Calculated properties

Crystal  Symmetry  System  Method  Remark  Result
bare CoSi2(111), ending in a Si-Co-Si trilayer  -  N atom (bonded to N and C, and to Si of the surface) of intact adsorbed benzotriazole, coverage 0.91 per nm²  PBEsol ΔSCF on r2SCAN+rVV10 geometries  its lab check passed, but had no case like this  N 1s core-level binding energy relative to EF (calibrated against one experimental peak) 400.13 eV
cleavage of the Ti–O bond by H3PO4 in water for the Ti(OH)3-OTi(OH)3 cluster model of TiO2  -  4 added explicit waters, c(etchant) = 1 mol/L, via initial addition of the new group to the metal  ωB97M-V/C-PCM//B3LYP-D4  this method missed its lab check; a lower path may exist; the metal has fewer neighbors than in many solids, so may react far more easily than its film; the metal may hold too few waters; ωB97M-V's barriers on metals are below measured ones; forms with a further bridge, which can be much lower, were left out  overall free-energy barrier ΔG‡ (25 °C, largest climb from the reactants or any earlier minimum) 47.9 kJ mol⁻¹; log10 of the Eyring rate constant per bond (s⁻¹) at 25 °C and 1 M etchant 4.4
alpha-quartz silica  P3_221  complex of a Na interstitial and Mg at the Si position (Na_i–Mg_Si), minimum-energy configuration at every charge state  DFT-HSE06  it may have changed its form; not checked against measurements  formation enthalpy change of the defect in charge state -1 with -2% equibiaxial strain in the (001) plane, Fermi energy at the valence-band edge 287 meV
WCl5/Al(CH3)3 thermal ALD process for W on W(110)  -  doses: 10 Pa for 2 s then 100 Pa for 10 s, with 5 s purges  a mean-field microkinetic model on rev-vdW-DF2 (worse than guessing on published processes)  this model missed its lab check; saturation is unsure, as dense layers rebuild the surface; no growth of W, with solid C favoured; that may be false, as this functional puts deposition too far uphill  net W deposition per ALD cycle at 100 °C 0.00 atoms/nm²; net W deposition per ALD cycle at 200 °C 0.00 atoms/nm²; net W deposition per ALD cycle at 300 °C 0.00 atoms/nm²; net W deposition per ALD cycle at 400 °C 0.00 atoms/nm²
reactant complex of the gas-phase protolysis Ti(N(CH3)2)2Cl2 + HCOOH → Ti(N(CH3)2)2(HCOO)Cl + HCl  -  total electron spin 0  PW6B95-D3(BJ)//ωB97X-D3(BJ)  not checked against measurements  relative enthalpy at 298 K (vs. separated reactants) -39.1 kJ mol⁻¹
(2×2) reconstruction of clean InP(111)A  -  neutral Sb atom on P's site, 1.80 nm² surface cell  r2SCAN+rVV10  -  mean length of the Sb atom's bonds to the host (in the second atomic layer (a fourfold site)) 2.83 Å; mean length of the Sb atom's bonds to the host (in the second atomic layer (a threefold site)) 2.81 Å; mean Sb-host bond length in the third subsurface layer 2.78 Å; mean Sb-host bond distance (Sb in the 6th atomic layer) 2.75 Å
C_i near the interface of nitrided SiO2 with polar-face 4H-SiC  -  1.8 Å into the amorphous SiO2 from interface 1, the Si face, (0001), of 4H-SiC against nitrided SiO2, bonded to 1 C + 1 H at charge +2, bonded to 1 C + 2 Si at charge -2  DFT-HSE06  one site in one model; the defect moves or rebonds away from this site  net spin moment of the cell at charge 0 0.00 Bohr magnetons; nearest-neighbor distance of the C atom, to C, charge state 0 1.214 Å; q_IAO(C), charge state 0 -0.31 e
HZO  Pc  complex of N at the O position and N at the O position (N_O–N_O), polar orthorhombic phase, Hf and Zr in alternate (001) planes, charge -1, spin 1/2, on the O site with 2 Hf and 1 Zr at a mean 2.11 Å and the O site with 2 Hf and 2 Zr at a mean 2.19 Å, about C1 symmetry, nucleus: O with 2 Hf at 2.04 to 2.16 Å and 1 Zr at 2.15 Å, 2.68 Å from the atom with the most spin  PBEsol on HSE06 geometries  this charge is never the stable one  ¹⁷O hyperfine coupling (Axx + Ayy + Azz)/3 -11.2 MHz; anisotropic part b of the ¹⁷O hyperfine interaction (A∥ = a_iso + 2b) -8.65 MHz; ¹⁷O quadrupolar coupling constant CQ 1.45 MHz; Voronoi atomic spin population ρ 0.054 electrons